First-principles data

Q: What does r²SCAN ΔSCF on r²SCAN+rVV10 geometries give for a C atom (in C8H17N2Ni; bonded to 3 H and C; 1.1 Å above the adsorbate-free surface's top heavy atom) of the adsorbed product of the step O-H* + Ni(iPr-amd)2 → O-Ni(iPr-amd)* + HiPr-amd (iPr-amd = N,N'-diisopropylacetamidinato) on α-cristobalite SiO2(101) with 4.9 single silanols per nm² (coverage 0.61 per nm²) (remark: its lab check passed, but had no case like this; the product may have lower forms)?
A: The E_B(C 1s) (adsorbate-free surface E_vac = 0, calibrated to one experimental line) is 289.88 eV.

Q: What does PBEsol ΔSCF on r²SCAN+rVV10 geometries give for a C atom (in C5HF6O2; bonded to O and 2 C, and to Ta of the surface; one of 2 alike) of reacted hexafluoroacetylacetone (enol) (split into C5HF6O2 (on Ta) and H (on Ta)) on bare θ-TaN(0001), ending in Ta (coverage 1.12 per nm²) (remark: its lab check passed, but had no case like this; the surface is metastable, as it has a lower form; other products may be lower)?
A: The C 1s BE (vs. E_F, one-point calibration to experiment) is 285.37 eV.

Task: estimate the RPBE ΔSCF on r²SCAN+rVV10 geometries result for a C atom (bonded to 2 H, C and Zn, and to W of the surface) of intact adsorbed ZnEt2 on bare W(110) surface (coverage 0.88 per nm²) (remark: its lab check passed, but had no case like this; at best metastable, as a reacted form is lower).
Answer: C 1s BE (vs. E_F, one-point calibration to experiment) 283.80 eV

Q: What does r²SCAN ΔSCF on r²SCAN+rVV10 geometries give for a C atom (in C4H10AlO4; bonded to 2 O and 2 C) of the adsorbed product of the step O-AlMe(OiPr)* + O3 → O-AlMe(OCMe2-OOOH)* (earlier: AlMe2(OiPr) monomer binds at O-H and loses Me as CH4) on hydroxylated α-Al2O3(0001), with 15.3 bridging OH per nm² (coverage 0.73 per nm²) (remark: its lab check passed, but had no case like this; the product may have lower forms)?
A: The E_B(C 1s) (adsorbate-free surface E_vac = 0, calibrated to one experimental line) is 291.91 eV.

Task: estimate the r²SCAN ΔSCF on r²SCAN+rVV10 geometries result for a C atom (in C8H25HfN4; bonded to 3 H and N; one of 8 alike) of reacted Hf(NMe2)4 (split into C6H18HfN3 (on O) and C2H7N (with H from the slab, with no bond to the surface)) on GaN(101̄0) surface with every topmost Ga capped by one OH and every topmost N by one H (coverage 1.01 per nm²) (remark: its lab check passed, but had no case like this; other products may be lower).
Answer: E_B(C 1s) (adsorbate-free surface E_vac = 0, calibrated to one experimental line) 289.93 eV

Task: estimate the RPBE ΔSCF on r²SCAN+rVV10 geometries result for a C atom (bonded to 3 C) of intact adsorbed Ru(EtCp)2 on bare Cu(100) surface (coverage 0.99 per nm²) (remark: its lab check passed, but had no case like this; partly dissociated, with a bond stretched by over 18%).
Answer: C 1s BE (vs. E_F, one-point calibration to experiment) 284.50 eV

Task: estimate the HSE06 ΔSCF on r²SCAN+rVV10 geometries result for a C atom (bonded to 3 H and C) of intact adsorbed BuSH on clean (1̄11)-oriented monoclinic HfO₂ surface (coverage 0.76 per nm²) (remark: its lab check passed, but had no case like this).
Answer: E_B(C 1s) (adsorbate-free surface E_vac = 0, calibrated to one experimental line) 289.78 eV

Q: What does PBEsol ΔSCF on r²SCAN+rVV10 geometries give for a C atom (bonded to 2 C and F; one of 2 alike) of intact adsorbed hexafluorobutadiene on clean anatase TiO₂(101) (coverage 0.86 per nm²) (remark: its lab check passed, but had no case like this; at best metastable, as a reacted form is lower)?
A: The E_B(C 1s) (adsorbate-free surface E_vac = 0, calibrated to one experimental line) is 293.38 eV.

Q: What does RPBE ΔSCF on r²SCAN+rVV10 geometries give for a C atom (bonded to 2 H and 2 C; one of 2 alike) of intact adsorbed BuPO3H2 on bare Ru(0001) surface (coverage 0.63 per nm²) (remark: its lab check passed, but had no case like this)?
A: The C 1s BE (vs. E_F, one-point calibration to experiment) is 284.50 eV.

Task: estimate the PBEsol ΔSCF on r²SCAN+rVV10 geometries result for a C atom (in C4H12N2Ti; bonded to 3 H and N; C-N 1.44 Å) of the adsorbed product of the step Ti(NMe2)3* → Ti(NMe2)2* + NMe2* (earlier: Ti(NMe2)4 dissociates at its bond to NMe2) on bare Mo(110) surface (coverage 0.89 per nm²) (remark: its lab check passed, but had no case like this; the product may have lower forms; the hole is probably overscreened in this small cell).
Answer: C 1s BE (vs. E_F, one-point calibration to experiment) 285.56 eV

Task: estimate the PBEsol ΔSCF on r²SCAN+rVV10 geometries result for a C atom (in C13H17HfO; bonded to 3 H and C; one of 2 alike) of reacted Hf(MeCp)2Me(OMe) (split into C13H17ClHfO (with Cl from the slab, with no bond to the surface) and CH3 (on Si)) on Si(100)-(2×1), with one Cl on each dimer atom (coverage 0.42 per nm²) (remark: its lab check passed, but had no case like this; other products may be lower).
Answer: E_B(C 1s) (adsorbate-free surface E_vac = 0, calibrated to one experimental line) 289.88 eV

Q: What does PBEsol ΔSCF on r²SCAN+rVV10 geometries give for a C atom (in C8H20N2OTa; bonded to 3 H and C; C-C 1.53 Å; one of 4 alike) of the adsorbed product of the step O-Ta(NtBu)(NEt2)2* + H2O → O-Ta(NtBu)(NEt2)(OH)* + HNEt2 (earlier: Ta(NtBu)(NEt2)3 binds at O-H and loses NEt2 as HNEt2) on amorphous Ta₂O₅ bearing 4.7 OH groups per square nanometer (coverage 0.79 per nm²) (remark: its lab check passed, but had no case like this; one small patch, and a learned potential made the glass; the surface is metastable, as it has a lower form; the product may have lower forms)?
A: The E_B(C 1s) (adsorbate-free surface E_vac = 0, calibrated to one experimental line) is 288.89 eV.

Task: estimate the HSE06 ΔSCF on r²SCAN+rVV10 geometries result for a C atom (in C6H19N3OTa; bonded to 3 H and N; one of 6 alike) of the adsorbed product of the step O-Ta(NMe2)4* + H2O → O-Ta(NMe2)3(OH)* + HNMe2 (earlier: Ta(NMe2)5 binds at O-H and loses NMe2 as HNMe2) on hydroxylated hexagonal La2O3(0001), with 10.0 OH per nm² (coverage 0.83 per nm²) (remark: its lab check passed, but had no case like this; one of several forms of this termination; the surface is metastable, as it has a lower form; the product may have lower forms; a little less sure, as it converged slowly).
Answer: E_B(C 1s) (adsorbate-free surface E_vac = 0, calibrated to one experimental line) 289.22 eV

Q: What does r²SCAN ΔSCF on r²SCAN+rVV10 geometries give for a C atom (in C2H4; bonded to 2 H and C, and to Pt of the surface; one of 2 alike) of the adsorbed product of the step Et* → CH2=CH2* + H* (earlier: Et is adsorbed alone) on bare Pt(111) surface (coverage 0.94 per nm²) (remark: the program warned about the relaxation's electronic state; the product may have lower forms)?
A: The C 1s BE (vs. E_F, one-point calibration to experiment) is 283.30 eV.

Task: estimate the RPBE ΔSCF on r²SCAN+rVV10 geometries result for a C atom (in CH3O3S, which has no bond to the surface; bonded to 3 H and S) of reacted MeSO3H (split into CH3O3S (with no bond to the surface) and H (on N)) on TiN(111) with NH adsorbed at 100% of the lattice positions that the next N atoms would occupy (coverage 1.08 per nm²) (remark: its lab check passed, but had no case like this; an idealized termination; other products may be lower; the hole is probably overscreened in this small cell; a charge-transfer final state, so the main line may lie higher).
Answer: C 1s BE (vs. E_F, one-point calibration to experiment) 285.98 eV

Q: What does PBEsol ΔSCF on r²SCAN+rVV10 geometries give for a C atom (in C6H14NSi; bonded to H, N and 2 C; one of 2 alike) of reacted SiH3(NiPr2) (split into C6H14NSi (on N and Si), H (on Si) and 2 × H (on N)) on bare β-Si3N4(0001) (coverage 0.67 per nm²) (remark: its lab check passed, but had no case like this; the surface is metastable, as it has a lower form; other products may be lower)?
A: The E_B(C 1s) (adsorbate-free surface E_vac = 0, calibrated to one experimental line) is 291.17 eV.

Q: What does PBEsol ΔSCF on r²SCAN+rVV10 geometries give for a C atom (bonded to H, O and 2 C) of intact adsorbed AlMe2(OiPr) on bare GaAs (110) substrate (coverage 0.74 per nm²) (remark: its lab check passed, but had no case like this)?
A: The E_B(C 1s) (adsorbate-free surface E_vac = 0, calibrated to one experimental line) is 291.24 eV.

Task: estimate the PBEsol ΔSCF on r²SCAN+rVV10 geometries result for a C atom (in C9H17N2Zr; bonded to 3 H and N; one of 4 alike) of the adsorbed product of the step ZrCp(NMe2)3 → Zr(C5H5)(NMe2)2* + NMe2* on bare wurtzite ZnO(101̄0) surface (coverage 0.75 per nm²) (remark: its lab check passed, but had no case like this; the product may have lower forms).
Answer: E_B(C 1s) (adsorbate-free surface E_vac = 0, calibrated to one experimental line) 290.65 eV

Q: What does r²SCAN ΔSCF on r²SCAN+rVV10 geometries give for a C atom (in C9H21O3Ti; bonded to H, O and 2 C; one of 3 alike) of the adsorbed product of the step O-H* + Ti(OiPr)4 → O-Ti(OiPr)3* + iPrOH on monoclinic ZrO₂(001) hydroxylated to 7.5 bridged OH groups/nm² (coverage 0.93 per nm²) (remark: its lab check passed, but had no case like this; the product may have lower forms)?
A: The E_B(C 1s) (adsorbate-free surface E_vac = 0, calibrated to one experimental line) is 291.35 eV.

Task: estimate the r²SCAN ΔSCF on r²SCAN+rVV10 geometries result for a C atom (bonded to H, N and C, and to C of the surface; one of 2 alike) of intact adsorbed pyridine on 4H-SiC slab with a bare (112̄0) face (coverage 0.93 per nm²).
Answer: E_B(C 1s) (adsorbate-free surface E_vac = 0, calibrated to one experimental line) 290.99 eV, C 1s core-level shift with respect to the substrate line 3.18 eV, initial-state contribution to the substrate-referenced carbon 1s binding-energy shift 2.36 eV and final-state component of the C 1s CLS (referenced to the substrate line) 0.82 eV

Task: estimate the HSE06 ΔSCF on r²SCAN+rVV10 geometries result for a C atom (bonded to 3 H and Ga, and to Al of the surface; C-Ga 2.00 Å, C-surface Al 2.13 Å) of intact adsorbed GaMe3 on AlN(0001) surface with three F atoms per four surface Al atoms (coverage 1.00 per nm²) (remark: its lab check passed, but had no case like this; the slab has an unscreened polarization field; the slab's own field lowers the top's lines by roughly 0.55 eV against the substrate's; at best metastable, as a reacted form is lower; a bond of the surface opens).
Answer: E_B(C 1s) (adsorbate-free surface E_vac = 0, calibrated to one experimental line) 290.31 eV

Q: What does HSE06 ΔSCF on r²SCAN+rVV10 geometries give for a C atom (in C2H6N; bonded to 3 H and N; one of 2 alike) of the adsorbed product of the step Hf(NMe2)3* → Hf(NMe2)2* + NMe2* (earlier: Hf(NMe2)4 dissociates at its bond to NMe2) on bare Ge(100), with buckled dimers (p(2×2)) (coverage 0.78 per nm²) (remark: its lab check passed, but had no case like this; the product may have lower forms)?
A: The E_B(C 1s) (adsorbate-free surface E_vac = 0, calibrated to one experimental line) is 290.11 eV.

Q: What does RPBE ΔSCF on r²SCAN+rVV10 geometries give for a C atom (in C4H10NSi; bonded to 2 H and Si, and to 3 Ti of the surface) of reacted SiMe2(NMe2)2 (split into C4H10NSi (on Ti), 2 × H (on Ti) and C2H6N (on Ti)) on bare Ti(0001) (coverage 0.84 per nm²) (remark: its lab check passed, but had no case like this; other products may be lower)?
A: The C 1s BE (vs. E_F, one-point calibration to experiment) is 283.74 eV.

Q: What does RPBE ΔSCF on r²SCAN+rVV10 geometries give for a C atom (bonded to 2 H, N and C; one of 6 alike) of intact adsorbed Ta(NtBu)(NEt2)3 on bare Ir(111) surface (coverage 0.63 per nm²) (remark: its lab check passed, but had no case like this)?
A: The C 1s BE (vs. E_F, one-point calibration to experiment) is 284.86 eV.